Simulation summary

Ca⁺ production in the gas phase through e⁻ + CaBr → Ca⁺ + Br + 2e⁻ by PBE0-D3(BJ)//ωB97X-D3(BJ) (remark: not checked against measurements) => thermochemical threshold energy at 0 K 9.71 eV
the gas-phase dissociative ionization e⁻ + FeOBr2 → FeBr2 + O⁺ + 2 e⁻ by ωB97M-V//ωB97X-D3(BJ) (remark: not checked against measurements; unsure, as CCSD(T) disagrees; the double hybrid and the other functionals disagree) => thermochemical threshold energy at 0 K 15.66 eV
gas-phase electron-impact dissociative ionization Nb(SiH3)F4 + e⁻ → F⁺ + Nb(SiH3)F3 + 2e⁻ by PBE0-D3(BJ)//ωB97X-D3(BJ) (remark: not checked against measurements) => thermochemical threshold energy at 0 K 22.54 eV
dissociative electron capture by gaseous LaCl2I to give LaClI⁻ and atomic chlorine by ωB97M-V//ωB97X-D3(BJ) (remark: not checked against measurements) => thermochemical threshold energy at 0 K 3.98 eV
the gas-phase dissociative electron attachment e⁻ + IrCp(PH3) → Ir(PH3)⁻ + Cp by B2GP-PLYP-D3(BJ)//ωB97X-D3(BJ) (remark: not checked against measurements; a ground state's spin is unsure) => thermochemical threshold energy at 0 K 2.67 eV
gas-phase dissociative ionization e⁻ + ZnMe(OtBu) → ZnMe + OtBu⁺ (rearranged) + 2 e⁻ by PBE0-D3(BJ)//ωB97X-D3(BJ) (remark: not checked against measurements) => thermochemical threshold energy at 0 K 9.55 eV
neutral loss of OH on electron ionization of gas-phase TeO2(OH)2 (giving rearranged TeO2(OH)⁺ + 2e⁻) by r²SCAN-D4//ωB97X-D3(BJ) (remark: not checked against measurements) => thermochemical threshold energy at 0 K 11.98 eV
the gas-phase dissociative electron attachment e⁻ + Ga(allyl)Me2 → GaMe2⁻ + allyl by PBE0-D3(BJ)//ωB97X-D3(BJ) (remark: not checked against measurements) => thermochemical threshold energy at 0 K 1.55 eV
gas-phase dissociative electron attachment e⁻ + CuMe2 → CuMe + CH3⁻ by B2GP-PLYP-D3(BJ)//ωB97X-D3(BJ) (remark: not checked against measurements; the double hybrid and the other functionals disagree) => thermochemical threshold energy at 0 K 0.46 eV
the gas-phase dissociative ionization e⁻ + GeMe2(NMe2) → GeMe2 + NMe2⁺ + 2 e⁻ by ωB97M-V//ωB97X-D3(BJ) (remark: not checked against measurements; a structure keeps a stray imaginary mode; a ground state's spin is unsure; the ion is taken intact, though it has a lower isomer) => thermochemical threshold energy at 0 K 10.76 eV
gas-phase dissociative ionization e⁻ + SiHMe2 → SiMe2 + H⁺ + 2 e⁻ by PBE0-D3(BJ)//ωB97X-D3(BJ) (remark: not checked against measurements) => thermochemical threshold energy at 0 K 16.53 eV
gas-phase electron-impact dissociative ionization NbF5(OH2) + e⁻ → F⁺ + NbF4(OH2) + 2e⁻ by B2GP-PLYP-D3(BJ)//ωB97X-D3(BJ) (remark: not checked against measurements) => thermochemical threshold energy at 0 K 22.76 eV
capture of a free electron by vapor-phase TaCl5(CO) with dissociation to TaCl5⁻ + CO by PBE0-D3(BJ)//ωB97X-D3(BJ) (remark: not checked against measurements) => thermochemical threshold energy at 0 K -2.04 eV
H-atom loss on electron ionization of gaseous Si3H8 (products: SiH(SiH3)2⁺ + H + 2 e⁻) by CCSD(T)//ωB97X-D3(BJ) (remark: not checked against measurements) => thermochemical threshold energy at 0 K 11.05 eV
gas-phase dissociative ionization e⁻ + Cu(nacnac)(CO) → Cu(nacnac)⁺ + CO + 2 e⁻, nacnac: N,N'-dimethyl-2,4-pentanediiminato by r²SCAN-D4//ωB97X-D3(BJ) (remark: not checked against measurements) => thermochemical threshold energy at 0 K 8.49 eV
gas-phase dissociative electron attachment e⁻ + B(OMe) → B⁻ + OCH3 by CCSD(T)//ωB97X-D3(BJ) (remark: not checked against measurements) => thermochemical threshold energy at 0 K 5.95 eV